Computed values

formula, space group, system, theory, work function Φ [eV]
ZrAs2, Pnma, "(010) slab, 3.6 Å film", PBEsol, 4.31